| Formula | Case | Theory | Remark | log10 of the uptake rate ratio of W(110) to Si₃N₄ at 150 °C | log10 of the uptake rate ratio of W(110) to Si₃N₄ at 250 °C | log10 of the uptake rate ratio of W(110) to Si₃N₄ at 350 °C |
|---|---|---|---|---|---|---|
| bare W(110) against amorphous Si₃N₄ having 4.3 NH₂ and 4.3 NH sites per nm² | initial uptake of tetrakis(dimethylamido)hafnium after the inhibitor (diethylamino)trimethylsilane (100 Pa; a full layer wherever it stays), under 10 Pa of precursor | transition-state theory on rev-vdW-DF2//r2SCAN+rVV10 (no better than guessing on published processes) | this method missed its lab check on sticking probabilities; first steps on ideal surfaces, not a film's selectivity; one patch of a glass that a learned potential made; the slab has a lower form; this approach missed its lab check on selectivity; uptake on W(110) may be too high | -15.8 | -12.8 | -10.8 |